Relaxed structures from a DFT study of these cases:
- an N vacancy with added Cl near the interface of SiO2 on the polar faces of GaN
- an N vacancy near the interface of SiO2 on the polar faces of GaN

They can include metastable forms and reference structures, such as a clean host or a free molecule. Learned potentials proposed many of the starting structures, and made any amorphous part.

A periodic cell (ClGa79H6N74O73Si33, charge +1, net moment 1 μB), relaxed in r2SCAN:
266
Lattice="11.4786 0 0 -0.4415 11.4701 0 0.483 -0.349 25.1699" pbc="T T T"
N 2.301 8.885 0.423
N 8.462 7.24 0.506
N 4.6 11.153 0.581
N 9.384 4.219 0.693
N 6.255 4.923 0.733
N 3.227 5.774 0.704
N 0.119 6.516 0.708
N 5.417 8.054 0.671
N 1.893 0.5 0.843
N 1.019 3.509 0.837
N 10.715 9.601 0.816
N 7.728 10.391 0.828
N 10.323 1.227 0.892
N 7.204 1.965 0.878
N 4.117 2.767 0.954
Ga 1.884 7.1 1.242
Ga 10.258 7.773 1.235
Ga 4.076 9.39 1.189
Ga 3.728 0.924 1.32
Ga 11.127 4.775 1.342
Ga 8.02 5.47 1.253
Ga 5.003 6.244 1.348
Ga 7.204 8.588 1.307
Ga 1.034 10.129 1.303
Ga 6.763 0.152 1.354
Ga 8.984 2.467 1.417
Ga 2.769 4.04 1.424
Ga 0.57 1.746 1.484
Ga 5.889 3.226 1.504
Ga 9.461 10.93 1.47
N 1.911 7.09 3.229
N 10.262 7.819 3.235
N 4.1 9.362 3.2
N 6.763 0.167 3.324
N 3.693 0.936 3.312
N 11.159 4.764 3.306
N 8.072 5.537 3.254
N 4.997 6.3 3.295
N 7.201 8.579 3.269
N 1.035 10.114 3.269
N 0.594 1.726 3.409
N 8.964 2.477 3.375
N 5.884 3.233 3.422
N 2.778 4.025 3.363
N 9.429 10.892 3.398
Ga 1.927 0.425 3.935
Ga 9.392 4.276 3.941
Ga 3.228 5.822 3.929
Ga 0.137 6.564 3.87
Ga 8.519 7.304 3.917
Ga 5.42 8.094 3.89
Ga 2.361 8.856 3.908
Ga 10.754 9.589 3.917
Ga 7.648 10.365 3.938
Ga 4.558 11.123 3.931
Ga 10.301 1.213 4.003
Ga 7.205 1.943 3.99
Ga 4.1 2.724 3.972
Ga 1.011 3.521 3.984
Ga 6.322 5.04 3.953
N 0.156 6.564 5.847
N 1.917 0.434 5.896
N 7.2 1.962 5.938
N 4.106 2.742 5.929
N 1.015 3.515 5.928
N 9.4 4.275 5.903
N 6.314 5.045 5.912
N 3.251 5.822 5.886
N 8.526 7.319 5.91
N 5.436 8.095 5.872
N 2.369 8.865 5.88
N 10.766 9.613 5.876
N 7.655 10.378 5.902
N 4.568 11.132 5.906
N 10.307 1.205 5.958
Ga 6.776 0.177 6.548
Ga 3.677 0.943 6.512
Ga 0.612 1.718 6.539
Ga 8.967 2.484 6.532
Ga 5.882 3.258 6.537
Ga 2.784 4.046 6.515
Ga 11.168 4.795 6.519
Ga 8.07 5.52 6.532
Ga 1.918 7.08 6.505
Ga 10.326 7.841 6.476
Ga 7.185 8.613 6.507
Ga 4.127 9.356 6.548
Ga 1.041 10.13 6.53
Ga 9.431 10.866 6.528
Ga 5.007 6.323 6.556
N 10.319 7.857 8.444
N 6.795 0.183 8.515
N 3.68 0.959 8.468
N 0.632 1.721 8.517
N 8.96 2.48 8.476
N 5.888 3.275 8.501
N 2.775 4.072 8.455
N 11.159 4.798 8.476
N 8.064 5.521 8.529
N 5.032 6.331 8.543
N 1.928 7.084 8.45
N 7.204 8.617 8.501
N 4.155 9.359 8.535
N 1.05 10.141 8.502
N 9.447 10.857 8.487
Ga 8.55 7.328 8.844
Ga 10.301 1.199 9.029
Ga 4.084 2.779 9.033
Ga 1.955 0.433 9.149
Ga 7.197 1.985 9.128
Ga 1.028 3.55 9.095
Ga 9.417 4.243 9.128
Ga 0.162 6.589 9.095
Ga 2.353 8.845 9.113
Ga 4.572 11.184 9.087
Ga 6.293 5.03 9.231
Ga 3.247 5.829 9.156
Ga 5.482 8.087 9.216
Ga 10.783 9.607 9.18
Ga 7.695 10.387 9.174
N 10.332 1.191 10.948
N 4.017 2.813 10.92
N 0.207 6.59 10.986
N 7.168 2.011 11.103
N 0.989 3.541 11.077
N 9.42 4.163 11.069
N 3.287 5.826 11.08
N 2.365 8.86 11.061
N 10.87 9.625 11.134
N 7.738 10.451 11.123
N 4.548 11.227 11.06
Cl 8.506 7.339 11.24
N 1.992 0.481 11.257
N 6.228 4.979 11.287
N 5.455 8.141 11.279
Ga 0.579 1.734 11.433
Ga 4.082 9.439 11.466
Ga 6.781 0.249 11.72
Ga 3.779 1.11 11.716
Ga 9.004 2.362 11.707
Ga 5.717 3.137 11.719
Ga 11.162 4.857 11.658
Ga 9.556 10.899 11.727
Ga 2.765 4.069 11.759
Ga 1.964 7.04 11.787
Ga 8 5.09 11.912
Ga 1.123 10.144 11.881
Ga 4.931 6.326 12.004
Ga 10.797 7.904 12.127
Ga 6.923 9.034 12.167
O 4.939 1.998 13.179
H 2.762 3.96 13.278
H 1.79 6.985 13.299
O 6.065 10.78 13.273
O 10.635 -0.095 13.378
O 11.067 5.38 13.384
O 8.88 1.891 13.45
O 8.389 5.257 13.607
O 1.417 9.682 13.606
O 4.777 6.363 13.819
O 7.495 8.832 13.875
Si 9.674 0.788 14.349
Si 9.811 5.343 14.379
Si 6.951 10.217 14.564
Si 4.957 2.386 14.801
O 6.104 3.55 14.885
Si 2.293 9.439 14.933
O 3.402 10.639 14.944
O 3.122 8.044 14.963
O 8.128 11.237 14.981
Si 3.886 6.623 15.158
O 3.49 2.876 15.263
O 9.939 4.058 15.318
O 2.769 5.425 15.319
O 9.755 6.68 15.311
O 10.565 1.513 15.488
O 5.401 1.111 15.679
O 0.933 3.39 15.758
O 5.875 10.094 15.759
Si 2.453 3.949 15.928
O 7.435 5.71 16.034
Si 4.57 11.034 15.999
Si 10.865 2.997 16.084
Si 6.816 4.2 16.211
O 1.414 9.521 16.265
Si 8.597 6.81 16.433
O 4.763 6.702 16.556
O 8.205 8.387 16.633
O 7.864 3.133 16.813
O 10.417 9.856 16.892
O 5.615 4.359 17.29
O 2.678 4.014 17.503
Si 8.953 9.541 17.516
Si 0.423 9.578 17.515
O 4.037 10.824 17.497
O 10.349 3.039 17.638
O 7.987 10.824 17.73
Si 5.267 5.842 17.868
O 9.144 6.356 17.888
Si 8.788 3.033 18.155
O 0.48 8.167 18.328
O 0.87 10.795 18.509
O 6.614 6.323 18.684
O 8.469 1.674 18.949
Si 2.72 4.802 18.899
O 4.064 5.717 18.936
Si 4.749 -0.2 19.035
Si 7.9 0.17 19.048
O 9.31 9.069 19.028
O 6.309 0.16 19.145
O 8.368 4.258 19.145
O 1.433 5.765 19.076
Si 8.148 5.868 19.078
O 3.922 1.167 19.302
Si 0.967 7.235 19.565
O 2.763 3.618 19.977
O 3.888 10.03 20.005
Si 1.103 -0.198 20.057
O 2.257 7.93 20.247
Si 3.044 2.074 20.327
O 1.596 1.314 20.364
Si 9.369 10.009 20.359
O 8.024 10.899 20.383
O 10.576 11.083 20.402
O 8.596 6.544 20.471
O 11.232 7.019 20.638
Si 2.77 9.303 20.932
O 1.505 10.307 21.038
Si 9.78 7.287 21.292
O 9.528 8.878 21.483
O 3.913 2.212 21.683
O 5.347 0.069 22.3
O 3.211 8.925 22.455
Si 4.828 1.501 22.791
O 9.674 6.724 22.836
O 5.734 8.984 23.379
O 4.921 4.489 23.496
O 11.084 4.583 23.537
O 2.329 5.081 23.547
O 1.087 7.681 23.52
O 9.77 2.241 23.617
O 6.049 2.261 23.553
O 8.37 4.431 23.626
O 6.981 6.583 23.645
O 1.133 1.225 23.723
Ga 5.609 10.726 23.738
O 7.796 -0.226 23.785
O 4.287 6.935 23.788
Si 2.267 8.725 23.774
O 8.335 8.653 23.815
O 9.924 10.674 23.809
Ga 6.609 4.028 23.943
Ga 0.755 5.921 23.908
Si 8.537 7.067 23.932
O 1.638 10.231 23.868
O 3.717 1.044 23.955
Si 9.796 3.783 24.034
Ga 10.867 0.916 24.081
Si 3.781 5.411 24.072
Si 5.744 7.587 24.065
Si 8.456 10.191 24.222
Si 2.318 0.307 24.251
H 7.663 1.587 25.021
H 1.512 3.107 24.982
H 11.145 9.369 24.968
H 4.679 2.449 25.108

A periodic cell (ClGa79H6N74O73Si33, charge +2), relaxed in r2SCAN:
266
Lattice="11.4786 0 0 -0.4415 11.4701 0 0.483 -0.349 25.1699" pbc="T T T"
N 2.311 8.865 0.43
N 8.467 7.216 0.517
N 4.604 11.134 0.591
N 9.392 4.197 0.704
N 6.261 4.9 0.745
N 3.234 5.752 0.71
N 0.128 6.496 0.716
N 5.421 8.034 0.678
N 1.024 3.484 0.845
N 10.719 9.577 0.826
N 7.732 10.374 0.847
N 1.897 0.477 0.85
N 10.329 1.205 0.901
N 7.21 1.944 0.891
N 4.123 2.743 0.966
Ga 1.893 7.081 1.244
Ga 10.263 7.749 1.239
Ga 4.082 9.37 1.193
Ga 3.73 0.901 1.327
Ga 11.136 4.753 1.345
Ga 8.026 5.446 1.258
Ga 7.208 8.568 1.311
Ga 1.041 10.106 1.302
Ga 6.766 0.133 1.365
Ga 8.99 2.443 1.423
Ga 2.776 4.017 1.423
Ga 5.009 6.224 1.351
Ga 0.575 1.721 1.491
Ga 5.895 3.203 1.512
Ga 9.468 10.908 1.478
N 1.918 7.064 3.24
N 10.267 7.791 3.248
N 4.106 9.337 3.209
N 6.768 0.141 3.339
N 3.695 0.907 3.325
N 11.166 4.735 3.316
N 8.078 5.508 3.265
N 5.004 6.274 3.302
N 7.207 8.553 3.281
N 1.039 10.087 3.276
N 0.598 1.695 3.422
N 8.97 2.447 3.388
N 5.888 3.205 3.435
N 2.783 3.996 3.368
N 9.436 10.864 3.411
Ga 1.93 0.394 3.943
Ga 9.397 4.245 3.94
Ga 3.236 5.791 3.925
Ga 0.145 6.534 3.869
Ga 8.523 7.275 3.918
Ga 5.424 8.068 3.89
Ga 2.366 8.833 3.907
Ga 10.76 9.562 3.918
Ga 7.655 10.339 3.942
Ga 4.562 11.096 3.936
Ga 10.307 1.183 4.013
Ga 7.21 1.916 3.997
Ga 4.103 2.695 3.976
Ga 1.019 3.489 3.983
Ga 6.326 5.012 3.954
N 1.917 0.397 5.915
N 4.106 2.707 5.941
N 1.023 3.475 5.934
N 9.403 4.237 5.91
N 6.318 5.011 5.919
N 3.262 5.782 5.886
N 0.164 6.527 5.859
N 8.529 7.285 5.926
N 5.439 8.065 5.88
N 2.373 8.842 5.888
N 10.771 9.581 5.887
N 7.663 10.347 5.915
N 4.573 11.102 5.918
N 10.312 1.168 5.981
N 7.204 1.93 5.952
Ga 3.679 0.908 6.519
Ga 0.618 1.684 6.549
Ga 8.971 2.448 6.539
Ga 5.881 3.224 6.535
Ga 2.787 4.013 6.519
Ga 11.172 4.747 6.505
Ga 8.073 5.48 6.526
Ga 1.939 7.051 6.482
Ga 10.332 7.808 6.464
Ga 7.186 8.584 6.505
Ga 1.04 10.095 6.544
Ga 9.438 10.828 6.54
Ga 6.78 0.143 6.55
Ga 5.013 6.292 6.552
Ga 4.133 9.327 6.551
N 1.964 7.056 8.426
N 6.8 0.143 8.524
N 3.676 0.918 8.483
N 0.636 1.684 8.541
N 8.964 2.441 8.496
N 5.88 3.238 8.505
N 2.77 4.038 8.472
N 11.16 4.737 8.471
N 8.066 5.478 8.54
N 5.04 6.299 8.545
N 10.329 7.811 8.45
N 7.211 8.583 8.509
N 4.16 9.328 8.549
N 1.036 10.097 8.541
N 9.459 10.805 8.52
Ga 8.552 7.286 8.806
Ga 10.307 1.155 9.039
Ga 4.079 2.739 9.036
Ga 0.201 6.531 8.989
Ga 7.191 1.948 9.12
Ga 1.03 3.505 9.112
Ga 9.415 4.206 9.126
Ga 2.362 8.81 9.114
Ga 4.576 11.152 9.093
Ga 1.953 0.394 9.166
Ga 6.289 4.99 9.223
Ga 3.262 5.794 9.154
Ga 5.489 8.054 9.215
Ga 10.778 9.545 9.207
Ga 7.696 10.35 9.188
N 3.995 2.768 10.928
N 0.309 6.505 10.864
N 10.332 1.127 10.961
N 7.158 1.985 11.091
N 0.969 3.508 11.144
N 9.42 4.136 11.106
N 3.312 5.789 11.088
N 2.37 8.829 11.073
N 7.738 10.419 11.14
N 4.549 11.198 11.074
N 1.971 0.424 11.284
N 6.214 4.94 11.278
Cl 8.507 7.314 11.253
N 5.468 8.113 11.286
N 10.842 9.479 11.261
Ga 0.567 1.683 11.48
Ga 4.092 9.409 11.464
Ga 11.149 4.86 11.601
Ga 6.781 0.23 11.732
Ga 3.767 1.066 11.729
Ga 8.994 2.31 11.688
Ga 5.701 3.099 11.715
Ga 2.776 4.038 11.778
Ga 2.012 7.012 11.764
Ga 9.538 10.846 11.776
Ga 7.966 5.038 11.92
Ga 10.775 7.673 11.914
Ga 1.123 10.085 11.928
Ga 4.952 6.303 12.013
Ga 6.894 9.036 12.208
O 10.673 6.105 13.086
O 4.945 1.985 13.184
H 2.782 3.956 13.299
H 1.69 6.965 13.259
O 6.082 10.727 13.276
O 10.633 -0.063 13.396
O 8.796 1.86 13.425
O 8.233 5.325 13.632
O 1.384 9.659 13.655
O 4.795 6.41 13.821
O 7.546 8.824 13.893
Si 9.641 0.817 14.345
Si 9.671 5.594 14.305
Si 6.973 10.198 14.592
Si 4.981 2.393 14.803
O 6.076 3.61 14.855
O 10.227 4.22 14.896
O 3.103 8.053 14.954
Si 2.294 9.458 14.968
O 3.408 10.655 14.962
O 8.134 11.242 14.997
Si 3.898 6.654 15.161
O 3.529 2.872 15.309
O 2.809 5.431 15.301
O 9.657 6.812 15.347
O 10.51 1.642 15.429
O 5.459 1.117 15.659
O 1.001 3.394 15.673
O 5.877 10.083 15.763
Si 10.9 3.141 15.917
Si 2.496 3.966 15.936
O 7.367 5.826 16.028
Si 4.591 11.052 16.008
Si 6.775 4.297 16.167
O 1.43 9.556 16.305
Si 8.5 6.931 16.475
O 4.753 6.752 16.566
O 7.908 3.277 16.684
O 8.136 8.506 16.662
O 10.415 9.891 16.881
O 5.604 4.409 17.281
O 10.343 3.319 17.44
O 2.628 4.069 17.515
Si 0.411 9.609 17.537
Si 8.949 9.634 17.53
O 4.082 10.872 17.513
O 7.993 10.921 17.712
Si 5.245 5.888 17.88
O 9.094 6.466 17.898
Si 8.815 3.168 18.04
O 0.455 8.184 18.32
O 0.841 10.818 18.542
O 6.583 6.376 18.699
O 8.554 1.782 18.807
Si 2.698 4.843 18.923
O 4.04 5.76 18.938
Si 7.937 0.301 19.015
O 9.309 9.171 19.039
Si 4.795 -0.141 19.053
O 6.343 0.301 19.138
O 8.359 4.329 19.081
O 1.416 5.806 19.133
Si 8.121 5.936 19.089
O 3.92 1.195 19.317
Si 0.957 7.293 19.583
O 2.785 3.656 19.991
O 3.963 10.066 20.01
Si 1.125 -0.152 20.09
O 2.254 8.015 20.221
Si 3.049 2.109 20.343
O 1.586 1.377 20.357
Si 9.363 10.09 20.386
O 8.069 11.056 20.36
O 8.582 6.582 20.484
O 10.619 11.098 20.494
O 11.214 7.119 20.654
Si 2.821 9.356 20.931
O 1.597 10.406 21.056
Si 9.755 7.347 21.307
O 9.439 8.929 21.494
O 3.914 2.221 21.702
O 5.355 0.069 22.306
O 3.233 8.928 22.45
Si 4.829 1.497 22.803
O 9.674 6.748 22.837
O 5.733 8.972 23.389
O 4.935 4.487 23.495
O 11.082 4.581 23.543
O 1.116 7.656 23.513
O 9.775 2.227 23.627
O 6.049 2.251 23.575
O 8.379 4.429 23.639
O 2.337 5.051 23.556
O 1.135 1.201 23.729
O 6.979 6.566 23.651
Ga 5.612 10.716 23.742
O 7.8 -0.24 23.801
O 4.282 6.926 23.797
Si 2.291 8.705 23.768
O 9.925 10.652 23.826
Ga 0.768 5.904 23.911
Si 8.535 7.047 23.943
O 8.32 8.634 23.85
O 1.648 10.205 23.878
O 3.72 1.026 23.964
Si 9.803 3.77 24.042
Ga 6.616 4.017 23.952
Ga 10.869 0.897 24.087
Si 3.788 5.395 24.076
Si 5.745 7.572 24.07
Si 8.456 10.174 24.24
Si 2.322 0.284 24.255
H 7.666 1.566 25.034
H 1.517 3.08 24.99
H 11.147 9.347 24.978
H 4.694 2.421 25.12

A periodic cell (ClGa79H6N74O73Si33, charge +1, net moment 1 μB), relaxed in r2SCAN:
266
Lattice="11.4786 0 0 -0.4415 11.4701 0 0.483 -0.349 25.1699" pbc="T T T"
N 2.301 8.888 0.424
N 8.465 7.246 0.495
N 4.606 11.153 0.572
N 9.386 4.222 0.683
N 6.256 4.926 0.726
N 3.233 5.776 0.696
N 0.122 6.516 0.702
N 5.42 8.058 0.662
N 1.895 0.501 0.848
N 1.022 3.512 0.829
N 10.716 9.605 0.813
N 7.731 10.394 0.816
N 10.324 1.23 0.886
N 7.205 1.968 0.873
N 4.122 2.77 0.948
Ga 8.022 5.475 1.24
Ga 1.888 7.1 1.233
Ga 10.261 7.776 1.224
Ga 4.082 9.393 1.184
Ga 6.766 0.154 1.347
Ga 3.735 0.927 1.308
Ga 11.128 4.775 1.332
Ga 5.008 6.249 1.343
Ga 7.205 8.592 1.298
Ga 1.034 10.132 1.304
Ga 8.984 2.471 1.408
Ga 2.775 4.042 1.413
Ga 0.571 1.75 1.476
Ga 5.893 3.231 1.502
Ga 9.46 10.933 1.464
N 8.074 5.545 3.239
N 1.918 7.093 3.22
N 10.267 7.825 3.225
N 4.11 9.366 3.197
N 6.767 0.171 3.319
N 3.702 0.94 3.304
N 11.16 4.765 3.297
N 5.005 6.306 3.292
N 7.203 8.585 3.26
N 1.041 10.118 3.267
N 0.597 1.728 3.4
N 8.963 2.485 3.367
N 5.89 3.241 3.421
N 2.785 4.026 3.352
N 9.427 10.897 3.394
Ga 1.936 0.433 3.921
Ga 9.388 4.285 3.93
Ga 3.236 5.822 3.916
Ga 0.142 6.566 3.851
Ga 8.521 7.311 3.902
Ga 5.428 8.099 3.894
Ga 2.371 8.859 3.895
Ga 10.756 9.597 3.904
Ga 7.645 10.367 3.936
Ga 4.562 11.127 3.929
Ga 10.302 1.222 3.989
Ga 7.206 1.946 3.987
Ga 4.107 2.727 3.97
Ga 1.017 3.523 3.968
Ga 6.332 5.047 3.953
N 0.164 6.565 5.829
N 1.931 0.446 5.881
N 10.306 1.221 5.943
N 7.198 1.964 5.935
N 4.116 2.746 5.93
N 1.023 3.514 5.908
N 9.39 4.291 5.893
N 6.33 5.055 5.913
N 3.261 5.82 5.87
N 8.534 7.333 5.885
N 5.45 8.099 5.885
N 2.383 8.869 5.866
N 10.77 9.63 5.866
N 7.647 10.377 5.904
N 4.573 11.137 5.907
Ga 10.326 7.845 6.44
Ga 3.687 0.947 6.519
Ga 0.617 1.718 6.521
Ga 8.962 2.501 6.519
Ga 5.891 3.269 6.54
Ga 2.788 4.048 6.505
Ga 11.168 4.786 6.482
Ga 8.08 5.557 6.549
Ga 1.931 7.083 6.474
Ga 7.209 8.605 6.531
Ga 1.059 10.141 6.496
Ga 9.42 10.885 6.498
Ga 6.775 0.182 6.558
Ga 5.011 6.322 6.551
Ga 4.138 9.363 6.551
N 2.771 4.072 8.444
N 11.157 4.77 8.432
N 1.953 7.082 8.419
N 10.38 7.877 8.399
N 6.79 0.196 8.535
N 3.695 0.96 8.481
N 0.631 1.709 8.494
N 8.949 2.503 8.461
N 5.894 3.293 8.505
N 8.075 5.571 8.546
N 5.029 6.322 8.535
N 7.232 8.611 8.535
N 4.157 9.363 8.547
N 1.083 10.164 8.466
N 9.419 10.888 8.459
Ga 10.289 1.229 9.006
Ga 4.089 2.788 9.029
Ga 0.205 6.537 8.987
Ga 8.615 7.358 9.033
Ga 10.8 9.684 9.048
Ga 7.199 2.006 9.145
Ga 1.025 3.529 9.076
Ga 9.402 4.266 9.114
Ga 2.348 8.841 9.1
Ga 4.576 11.184 9.127
Ga 1.964 0.446 9.155
Ga 6.31 5.049 9.237
Ga 3.249 5.824 9.157
Ga 5.487 8.074 9.195
Ga 7.681 10.395 9.182
N 10.291 1.212 10.917
N 3.998 2.812 10.91
N 0.144 6.539 10.911
N 0.959 3.514 11.045
N 9.374 4.206 11.046
N 10.81 9.641 11.033
N 7.161 2.037 11.114
N 3.213 5.841 11.08
N 2.318 8.838 11.051
N 4.545 11.196 11.133
Ga 10.315 7.835 11.162
N 5.441 8.095 11.233
N 7.704 10.439 11.162
N 1.961 0.45 11.252
N 6.22 5.014 11.298
Ga 0.548 1.706 11.448
Ga 4.05 9.395 11.454
Ga 11.128 4.807 11.645
Ga 3.75 1.11 11.748
Ga 8.99 2.394 11.743
Ga 5.69 3.147 11.735
Ga 2.723 4.064 11.748
Ga 9.533 10.935 11.698
Ga 6.774 0.283 11.782
Ga 1.856 7.051 11.809
Ga 1.06 10.097 11.896
Ga 7.975 5.087 11.983
Ga 4.87 6.308 12.005
Ga 6.937 8.941 12.08
Cl 8.673 7.455 12.669
O 4.806 2.085 13.184
O 10.797 -0.093 13.29
H 2.667 3.994 13.263
H 1.652 6.954 13.31
O 11.043 5.162 13.397
O 9.104 1.899 13.474
O 6.637 0.178 13.554
O 1.433 9.691 13.606
O 8.385 4.782 13.668
O 4.736 6.28 13.82
O 6.809 9.139 13.844
Si 9.842 0.739 14.337
Si 9.801 5.111 14.405
Si 6.845 10.587 14.577
Si 4.852 2.473 14.8
O 6.057 3.569 14.879
O 3.197 8.085 14.89
Si 2.329 9.455 14.916
O 3.417 10.675 14.931
O 8.346 11.113 14.933
O 3.394 3.026 15.177
O 9.707 6.529 15.226
Si 3.87 6.633 15.16
O 2.666 5.529 15.372
O 10.719 1.422 15.516
O 9.954 3.959 15.479
O 5.152 1.28 15.823
O 0.924 3.41 15.913
O 5.912 10.459 15.888
Si 2.413 4.036 15.97
O 7.407 5.683 16.016
Si 4.475 11.17 16.063
Si 10.896 2.893 16.194
Si 6.793 4.172 16.208
O 1.471 9.477 16.265
Si 8.612 6.736 16.401
O 4.75 6.69 16.559
O 8.273 8.327 16.567
O 7.833 3.096 16.812
O 10.472 9.806 16.859
O 5.614 4.35 17.308
O 2.775 4.045 17.518
Si 0.469 9.548 17.505
Si 8.998 9.494 17.46
O 3.882 10.836 17.517
O 10.313 2.869 17.721
O 8.057 10.794 17.691
Si 5.278 5.838 17.872
O 9.165 6.283 17.854
Si 8.733 2.964 18.171
O 0.523 8.147 18.337
O 0.893 10.775 18.497
O 6.64 6.321 18.661
Si 2.766 4.805 18.927
Si 4.712 -0.237 19.042
Si 7.881 0.086 19.002
O 8.349 1.624 18.965
O 4.104 5.73 18.98
O 9.333 9.015 18.98
O 6.293 0.002 19.055
O 8.349 4.216 19.141
O 1.46 5.745 19.082
Si 8.161 5.829 19.056
O 3.978 1.169 19.368
Si 0.985 7.208 19.576
Si 1.097 -0.221 20.041
O 2.774 3.605 19.988
O 3.856 10.007 20.023
O 2.262 7.892 20.294
Si 9.372 9.964 20.307
O 8.008 10.821 20.339
O 10.561 11.063 20.349
O 1.607 1.286 20.353
Si 3.048 2.064 20.351
O 8.616 6.506 20.447
O 11.243 6.979 20.635
Si 2.747 9.284 20.953
O 1.466 10.271 21.04
Si 9.789 7.257 21.274
O 9.544 8.85 21.447
O 3.873 2.217 21.733
O 5.361 0.081 22.282
O 3.206 8.942 22.479
Si 4.825 1.497 22.8
O 9.671 6.713 22.825
O 5.744 8.986 23.367
O 4.928 4.499 23.482
O 11.087 4.581 23.529
O 2.334 5.082 23.542
O 1.082 7.68 23.522
O 9.776 2.24 23.609
O 6.04 2.261 23.567
O 8.369 4.425 23.616
O 6.986 6.589 23.639
O 1.145 1.233 23.726
Ga 5.616 10.728 23.721
O 7.802 -0.22 23.776
O 4.29 6.94 23.783
Si 2.256 8.728 23.787
O 8.348 8.66 23.795
O 9.933 10.678 23.801
Ga 6.61 4.029 23.938
Ga 0.758 5.918 23.9
Si 8.541 7.074 23.919
O 1.609 10.227 23.881
O 3.734 1.003 23.97
Si 9.798 3.782 24.024
Ga 10.876 0.92 24.074
Si 3.787 5.415 24.063
Si 5.747 7.59 24.056
Si 8.463 10.196 24.209
Si 2.317 0.301 24.257
H 7.659 1.591 25.016
H 1.515 3.109 24.974
H 11.148 9.378 24.966
H 4.697 2.454 25.103
